DFT results

Q: What does r²SCAN+rVV10 with dielectric-dependent hybrid r²SCAN band edges give for chalcopyrite ZnSnSb<sub>2</sub>(101) on chalcopyrite AgAlTe<sub>2</sub>(101), fit 2 (remark: this method missed its lab check)?
A: The VBM of ZnSnSb<sub>2</sub> relative to AgAlTe<sub>2</sub> is 0.64 eV and the CBM of ZnSnSb<sub>2</sub> relative to AgAlTe<sub>2</sub> is -1.33 eV.

Q: What does r²SCAN+rVV10 give for Pnnm NiSb2(010) on P63/mmc WS2(0001) (remark: this method failed a lab check: work of separation)?
A: The ideal work of separation is 0.32 J m⁻².

Task: estimate the r²SCAN+rVV10 result for Pm-3m ScRh3(111) on C2/m Pt3Si(110).
Answer: ideal work of separation 4.45 J m⁻², minimum distance across the interface d<sub>min</sub> 2.44 Å and work function of ScRh<sub>3</sub> minus that of Pt<sub>3</sub>Si -1.16 eV

Q: What does r²SCAN+rVV10 give for Fm-3m CeO2(111) on C2/c Bi2Ti4O11(201)?
A: The ideal work of separation is 1.07 J m⁻², the minimum distance across the interface d<sub>min</sub> is 1.92 Å and the dipole-induced potential shift at the interface is -0.75 eV.

Task: estimate the r²SCAN+rVV10 result for tetragonal AlInP<sub>2</sub>(001) [zincblende (100)] on tetragonal ZnSiAs<sub>2</sub>(100), fit 4 (remark: not checked against measurements).
Answer: VBM of AlInP<sub>2</sub> relative to ZnSiAs<sub>2</sub> -0.51 eV and CBM of AlInP<sub>2</sub> relative to ZnSiAs<sub>2</sub> -0.04 eV

Q: What does dielectric-dependent PBE0 give for a-AlTaO<sub>4</sub>/InGaSb<sub>2</sub> (remark: a learned potential made the glass; this method failed its lab check)?
A: The calculated forbidden gap width of the dielectric is 6.361 eV.

Q: What does r²SCAN+rVV10 give for cubic Si(111) grown on cubic BaF<sub>2</sub>(111)?
A: The ideal work of separation is 1.06 J m⁻², the minimum distance across the interface d<sub>min</sub> is 1.74 Å and the dipole-induced potential shift at the interface is 2.55 eV.

Task: estimate the r²SCAN+rVV10 result for AlN(11−20) (wurtzite type) covered by TiN(001).
Answer: film–substrate separation 2.12 Å

Task: estimate the r²SCAN result for the interface between ZrZn and SiGe(001).
Answer: interface energy -0.02 J m⁻²

Task: estimate the r²SCAN+rVV10 result for F-43m SiGe(110) on Pnnm RuAs2(010).
Answer: ideal work of separation 2.27 J m⁻², minimum distance across the interface d<sub>min</sub> 2.41 Å and dipole-induced potential shift at the interface 0.09 eV

Q: What does HSE06+SOC give for the In<sub>0.3125</sub>Al<sub>0.6875</sub>As<sub>0.875</sub>Sb<sub>0.125</sub>–In<sub>0.1875</sub>Al<sub>0.8125</sub>As<sub>0.75</sub>Sb<sub>0.25</sub> heterointerface, (001) orientation, at the in-plane lattice constant of InP?
A: The CBM of In<sub>0.1875</sub>Al<sub>0.8125</sub>As<sub>0.75</sub>Sb<sub>0.25</sub> relative to In<sub>0.3125</sub>Al<sub>0.6875</sub>As<sub>0.875</sub>Sb<sub>0.125</sub> is 0.145 eV, the VBM of In<sub>0.3125</sub>Al<sub>0.6875</sub>As<sub>0.875</sub>Sb<sub>0.125</sub> relative to In<sub>0.1875</sub>Al<sub>0.8125</sub>As<sub>0.75</sub>Sb<sub>0.25</sub> is -0.048 eV, the calculated bandgap of In<sub>0.3125</sub>Al<sub>0.6875</sub>As<sub>0.875</sub>Sb<sub>0.125</sub> is 1.535 eV and the calculated bandgap of In<sub>0.1875</sub>Al<sub>0.8125</sub>As<sub>0.75</sub>Sb<sub>0.25</sub> is 1.631 eV.

Task: estimate the r²SCAN+rVV10 result for La<sub>2</sub>O<sub>3</sub>(0001) (A-type sesquioxide type) covered by Ta(110).
Answer: film–substrate separation 1.50 Å

Task: estimate the r²SCAN+rVV10 with HSE06 band edges result for cubic HfN(100) on top of orthorhombic BaCl<sub>2</sub>(100) (remark: this method failed a lab check: a barrier's change between two metals on one substrate).
Answer: n-SBH 0.93 eV and p-SBH 5.32 eV

Q: What does r²SCAN+rVV10 give for cubic LuPd(100) grown on tetragonal GeO<sub>2</sub>(100) (remark: this method failed a lab check: work of separation)?
A: The ideal work of separation is 4.22 J m⁻².

Q: What does r²SCAN with HSE06 band edges give for the interface between WP<sub>2</sub> and CdZnTe<sub>2</sub>(001) (remark: this method failed its lab check)?
A: The n-SBH is 0.60 eV and the p-SBH is 0.88 eV.

Task: estimate the r²SCAN+rVV10 result for hexagonal Nb<sub>4</sub>AlC<sub>3</sub>(0001) grown on hexagonal GdInO<sub>3</sub>(11-20) (remark: this method failed a lab check: work of separation).
Answer: ideal work of separation 2.53 J m⁻²

Q: What does r²SCAN with hybrid band edges give for a-Al<sub>2</sub>Si<sub>2</sub>O<sub>7</sub>/4H-SiC (remark: a learned potential made the glass; this method failed a lab check: barrier for electrons)?
A: The CBM of Al<sub>2</sub>Si<sub>2</sub>O<sub>7</sub> relative to 4H-SiC is 1.873 eV.

Task: estimate the HSE06+SOC result for Al0.5Ga0.5N/In0.25Al0.375Ga0.375N on GaN(0001).
Answer: CBM of In<sub>0.25</sub>Al<sub>0.375</sub>Ga<sub>0.375</sub>N relative to Al<sub>0.5</sub>Ga<sub>0.5</sub>N -0.843 eV, calculated bandgap of Al<sub>0.5</sub>Ga<sub>0.5</sub>N 4.121 eV and calculated bandgap of In<sub>0.25</sub>Al<sub>0.375</sub>Ga<sub>0.375</sub>N 2.917 eV

Q: What does r²SCAN+rVV10 with HSE06 band edges give for monolayer WSe<sub>2</sub> stacked on monolayer CdI<sub>2</sub>?
A: The CBM of WSe<sub>2</sub> relative to CdI<sub>2</sub> is 0.039 eV.

Q: What does r²SCAN+rVV10 give for monoclinic Cu<sub>2</sub>GeS<sub>3</sub>(010) grown on zinc-blende AlSb(110)?
A: The ideal work of separation is 0.92 J m⁻², the minimum distance across the interface d<sub>min</sub> is 2.25 Å and the dipole-induced potential shift at the interface is 0.76 eV.

Q: What does r²SCAN+rVV10 give for cubic LuPd(100) grown on monoclinic AlGa<sub>3</sub>N<sub>4</sub>(010) [wurtzite (11-20)] (remark: this method failed a lab check: work of separation)?
A: The ideal work of separation is 2.96 J m⁻².

Q: What does r²SCAN with HSE06 band edges give for the interface between Zr<sub>3</sub>Au and β-Ga<sub>2</sub>O<sub>3</sub>(100) (remark: this method failed its lab check)?
A: The n-SBH is 0.07 eV and the p-SBH is 4.12 eV.

Q: What does r²SCAN+rVV10 give for orthorhombic CaAg(111) grown on tetragonal Ba<sub>2</sub>PbO<sub>4</sub>(001) (remark: this method failed a lab check: work of separation)?
A: The ideal work of separation is 1.63 J m⁻².

Task: estimate the r²SCAN with HSE06 band edges result for the interface between Sc<sub>3</sub>RuC<sub>4</sub> and Si(001) (remark: this method failed its lab check).
Answer: n-SBH 0.17 eV and p-SBH 0.95 eV

Q: What does r²SCAN+rVV10 give for Mo-terminated Mo<sub>2</sub>B(001) (CuAl2 type) covered by La(001)?
A: The ideal work of separation is 2.97 J m⁻², the adhesion energy W<sub>ad</sub> (capped at twice the metal's surface energy) is 1.68 J m⁻², the contact angle (CA) is 0 deg and the film–substrate separation is 2.28 Å.

Task: estimate the r²SCAN result for NbPd3 on β-Ga2O3(-201).
Answer: interface energy 1.18 J m⁻²

Q: What does r²SCAN give for the interface between Ni<sub>2</sub>Ga<sub>3</sub> and AlGaN<sub>2</sub>(0001)?
A: The interface energy is 1.60 J m⁻².

Task: estimate the r²SCAN+rVV10 result for tetragonal Nb<sub>3</sub>Si<sub>2</sub>(110) grown on tetragonal AgGaS<sub>2</sub>(101) (remark: this method failed a lab check: work of separation).
Answer: ideal work of separation 2.48 J m⁻²

Task: estimate the r²SCAN with hybrid band edges result for a-Zn<sub>0.9</sub>Ta<sub>0.1</sub>O<sub>1.15</sub>/4H-SiC (remark: a learned potential made the glass).
Answer: VBM of 4H-SiC relative to Zn<sub>0.9</sub>Ta<sub>0.1</sub>O<sub>1.15</sub> 1.652 eV

Task: estimate the r²SCAN+rVV10 with HSE06 band edges result for monoclinic CoGe(100) on top of trigonal SrSb<sub>2</sub>O<sub>6</sub>(10-11) (remark: this method failed a lab check: a barrier's change between two metals on one substrate).
Answer: n-SBH 0.76 eV and p-SBH 4.09 eV

Task: estimate the r²SCAN+rVV10 result for HfC(110) (rock salt type) covered by Au(111).
Answer: film–substrate separation 2.23 Å

Task: estimate the r²SCAN+rVV10 result for Ir(111) on MoSi2(001) (molybdenum disilicide structure).
Answer: film–substrate separation 1.83 Å